DFT results

Calculations on the (100) surface of Ba2YCu5S6 (C2/m) (ending in Ba over S, from the bulk band edges) with hybrid DFT (HSE06) yield an ionisation energy of 3.0 eV.

With DFT (r2SCAN), we obtain for a dilute Cu impurity in Ga1 Hf2 (I4/mcm) (remark: it replaces Ga; with a chemical potential of -1.4 eV for the replaced atom) a solution energy E<sub>sol</sub> (elemental solute reference) of -0.03 eV.

With hybrid DFT (HSE06), we obtain for Si vacancy in CdSiAsP (I212121) (remark: further charges may be stable) an E(2+/0) - E<sub>VBM</sub> of 0.50 eV, an E<sub>CBM</sub> - E(2+/0) of 1.35 eV, an E(0/3-) - E<sub>VBM</sub> of 1.48 eV, an E<sub>CBM</sub> - E(0/3-) of 0.37 eV, an E(3-/4-) - E<sub>VBM</sub> of 1.67 eV and an E<sub>CBM</sub> - E(3-/4-) of 0.18 eV.

With r2SCAN+rVV10 with HSE06 band edges, we obtain for interstitial Se in Ba3P2Se8 (P21/c) (in the growth that favours it most) an E<sub>form</sub> at the VBM (q = +2) of 0.32 eV, an E<sub>form</sub> at the VBM (q = +1) of 0.84 eV, an E<sub>form</sub> at the VBM (q = 0) of 1.06 eV and an E<sub>form</sub> at the VBM (q = -2) of 4.19 eV.

With hybrid DFT (HSE06), we obtain for an O vacancy defect (VO) in normal spinel magnesium orthotitanate an E(2+/+) - E<sub>VBM</sub> of 2.39 eV, an E<sub>CBM</sub> - E(2+/+) of 3.91 eV, an E(+/0) - E<sub>VBM</sub> of 4.26 eV, an E<sub>CBM</sub> - E(+/0) of 2.04 eV, an E(0/-) - E<sub>VBM</sub> of 6.05 eV and an E<sub>CBM</sub> - E(0/-) of 0.25 eV.

Calculations on Ag2Al2Te3Se (C2) with r2SCAN+rVV10 yield an energy above the ground-state hull of 15 meV per atom, a cohesive energy per atom of 3.47 eV per atom, a mass density of 5.30 g/cm³ and a formation energy E<sub>f</sub> calculated with spin–orbit coupling (SOC) of -0.459 eV per atom.

Calculations on a (01-1)-oriented surface of Ir1 O9 P3 (P-1) (top layer O, then P) with DFT (r2SCAN) yield a surface relaxation Δz of the outer O atoms (relative to the slab center, outward positive) of 0.07 angstrom.

Calculations on a (10-10)-oriented surface of hexagonal gadolinium indate (top layer O, then GdInO, O and GdInO<sub>3</sub>, from the bulk band edges) with DFT (r2SCAN) yield an ionisation energy of 5.4 eV.

With r2SCAN with HSE06 band edges, we obtain for a F-for-O substitution (FO) in O9 P2 Te2 (Cc) (site 4a at 0.07 0.09 0.17, in the growth that favours it most) (remark: further charges may be stable) an E<sub>form</sub> at the VBM (q = +1) of -1.77 eV, an E<sub>form</sub> at the VBM (q = 0) of 1.99 eV and an E<sub>form</sub> at the VBM (q = -1) of 5.80 eV.

With hybrid DFT (HSE06), we obtain for the C–O complex (CSi–ON) in β-silicon nitride (remark: C_Si–O_N(-7) can rearrange into a lower defect; the host may rearrange around C_Si–O_N(-7); C_Si–O_N(-7) may not be converged; some electrons of C_Si–O_N(-7) may be the host's own) a net spin magnetic moment m<sub>s</sub> at defect charge -7 of 0 μ_B.

With r2SCAN+rVV10 with HSE06 band edges, we obtain for a Gd-for-Li substitution (GdLi) in Cl6 Cs2 Li1 Sc1 (R-3m) (remark: further charges may be stable; 4f levels left out) an E(2+/+) - E<sub>VBM</sub> of 3.63 eV, an E<sub>CBM</sub> - E(2+/+) of 1.78 eV, an E(+/0) - E<sub>VBM</sub> of 4.66 eV and an E<sub>CBM</sub> - E(+/0) of 0.75 eV.

With r2SCAN+rVV10, we obtain for a randomly substituted solid solution of W<sub>0.25</sub>Ta<sub>0.75</sub>Se<sub>2</sub> (P6<sub>3</sub>/mmc) a mean first-shell distance R for Ta–Se pairs of 2.59 angstrom and a mean first-shell distance R for W–Se pairs of 2.56 angstrom.

With DFT (r2SCAN), we obtain for a neutral O vacancy defect (VO) in Ba1 Hf1 O9 Si3 (P-6c2) (site 6k at 0.42 0.28 0.25, O-rich) a formation enthalpy of 5.9 eV.

With hybrid DFT (HSE06), we obtain for germanium diarsenide (GeAs<sub>2</sub>) (Pbam) a theoretical electronic band gap of a single layer of 1.87 eV.

Calculations on Zr migration by the interstitial mechanism in GaN (wurtzite, charge +2) with RPA+ on HSE06's orbitals (remark: this method missed its lab check) yield an activation energy for migration in the (0 0 1) plane of 1.63 eV.

Calculations on a N-for-S substitution (NS) in Cu2 Ge1 S4 Sr1 (P3<sub>2</sub>21) (site 6c at 0.1 0.77 0.5) with r2SCAN with HSE06 band edges yield a no. of unpaired e⁻ (charge 0) of 1 and a no. of unpaired e⁻ (charge -1) of 0.00.

With hybrid DFT (HSE06), we obtain for a N-for-O substitution (N<sub>O</sub>) in Ca1 O8 V2 Zr1 (I-4m2) (site 8i at 0.2 0 0.66) (remark: further charges may be stable) an E(3+/2+) - E<sub>VBM</sub> of 1.53 eV, an E<sub>CBM</sub> - E(3+/2+) of 2.45 eV, an E(2+/0) - E<sub>VBM</sub> of 1.65 eV, an E<sub>CBM</sub> - E(2+/0) of 2.33 eV, an E(0/-) - E<sub>VBM</sub> of 1.92 eV and an E<sub>CBM</sub> - E(0/-) of 2.06 eV.

Calculations on the (01-12) surface of BaNiCo3O8 (R-3m) (ending in 2 O over BaNiCo) with DFT (r2SCAN) yield a work function Φ of 4.5 eV.

Calculations on a (10-10)-oriented surface of B3 Ru2 (P6<sub>3</sub>/mmc) (top layer B3 Ru2, then B3 Ru2) with DFT (r2SCAN) yield a surface relaxation Δz of the outer Ru atoms (relative to the slab center, outward positive) of -0.13 angstrom and a surface relaxation Δz of the outer B atoms (relative to the slab center, outward positive) of -0.12 angstrom.

With hybrid DFT (HSE06), we obtain for an In-for-Sn substitution (InSn) in O6 Sn1 Ta2 (C2/c) an E(+/0) - E<sub>VBM</sub> of 1.00 eV, an E<sub>CBM</sub> - E(+/0) of 2.03 eV, an E(0/-) - E<sub>VBM</sub> of 1.39 eV and an E<sub>CBM</sub> - E(0/-) of 1.64 eV.

Calculations on interstitial Sb diffusion in silicon dioxide (SiO<sub>2</sub>) (P3<sub>2</sub>21) (α-quartz, q = +3) with DFT (r2SCAN) (remark: The lowest form's or the saddle's largest moves, in the smaller cell and then in HSE06, add up to over 0.8 Å, so HSE06's value is less sure) yield a migration barrier along [0 0 1] of 0.64 eV and an upper bound on the 3D migration barrier of 1.75 eV.

With hybrid DFT (HSE06), we obtain for H at an interstitial site (H<sub>i</sub>) in Be1 Cd1 Ge2 P4 (I-4) an E(+/-) - E<sub>VBM</sub> of 1.17 eV and an E<sub>CBM</sub> - E(+/-) of 0.55 eV.

Calculations on the (001) surface of Ba3AlO5 (I4/mcm) (ending in half a plane of Ba2O over 2 O) with DFT (r2SCAN) yield a surface relaxation Δz of the outer Ba atoms (relative to the slab center, outward positive) of -0.19 angstrom and a surface relaxation Δz of the outer O atoms (relative to the slab center, outward positive) of -0.27 angstrom.

Calculations on interstitial H in BaAlNbO5 (C2/c) with r2SCAN with HSE06 band edges yield a no. of unpaired e⁻ (charge +1) of 0.00, a no. of unpaired e⁻ (charge 0) of 1 and a no. of unpaired e⁻ (charge -1) of 0.00.

With DFT (r2SCAN), we obtain for the (11-20) surface of Zr6FeSb2 (P-62m) (ending in 2 Zr over FeSb2 and, on the other side, ending in Zr over 2 Zr) an average surface energy of 1.51 J m⁻² and an average isotropic surface stress (positive = tensile) of 0.7 N/m.

Calculations on a H vacancy defect (VH) in H1 Li1 O3 P1 Tl1 (C2) with hybrid DFT (HSE06) (remark: further charges may be stable) yield an E(+/-) - E<sub>VBM</sub> of 3.22 eV, an E<sub>CBM</sub> - E(+/-) of 1.92 eV, an E(-/3-) - E<sub>VBM</sub> of 4.86 eV and an E<sub>CBM</sub> - E(-/3-) of 0.28 eV.

With DFT (r2SCAN), we obtain for the (21-34) surface of Y3IrO6 (R-3) (ending in YO2 over YIrO2, from the bulk band edges) an ionisation energy of 3.6 eV.

With r2SCAN+rVV10, we obtain for the (100) surface of EuCl2 (Pnma) (ending in Cl over Cl and 2 Eu) a scalar surface stress ½ Tr f (positive if tensile) of 1.2 N/m.

Calculations on N on the Ga site (NGa) in Ga1 N4 P1 Zn2 (I-4) with r2SCAN with HSE06 band edges yield a 0–0 transition energy for hole capture starting from charge state -1 of 2.30 eV, a relaxation energy E<sub>rel</sub> (hole capture, initial charge -1) of 0.72 eV, an avg. phonon energy (h⁺ capture at q = -1) of 65 meV, a classical barrier ΔE<sub>b</sub> for non-radiative hole capture in the -1 charge state of 0.87 eV, a luminescence peak if a centre of charge -1 captures a hole radiatively of 1.58 eV and a spectral width of the emission at T = 300 K (h⁺ capture, initial q = -1) of 0.55 eV.

Calculations on a (011)-oriented surface of As1 Be1 Ge1 P1 (I2<sub>1</sub>2<sub>1</sub>2<sub>1</sub>) (top layer half a plane of As, then Be) with DFT (r2SCAN) yield an average surface energy of 1.16 J m⁻², an onset of empty surface states below the bulk CB edge of 0.44 eV and an average isotropic surface stress (positive = tensile) of 2.7 N/m.

Calculations on Mg on Y's site in YScO3 (Pnma) with r2SCAN with HSE06 band edges yield a ZPL position for electron capture by a center of charge 0 of 5.45 eV, a relaxation energy for electron capture in charge state 0 of 1.41 eV, an average phonon energy ⟨ħω⟩ for electron trapping at a defect of charge 0 of 57 meV, a Huang–Rhys factor S (lower bound, electron capture, q = 0) of 24.8, a classical ΔE<sub>b</sub> for nonradiative electron capture at charge 0 of 2.88 eV and a PL peak position for radiative electron capture by the 0 charge state of 4.04 eV.

Calculations on a Sr-for-Rb substitution (SrRb) in Ba1 O9 Rb1 Sc1 Si3 (P2<sub>1</sub>/c) (in the growth that favours it most) with r2SCAN with HSE06 band edges (remark: further charges may be stable) yield an E<sub>form</sub> at the VBM (q = +1) of -3.44 eV, an E<sub>form</sub> at the VBM (q = 0) of 1.89 eV and an E<sub>form</sub> at the VBM (q = -1) of 9.11 eV.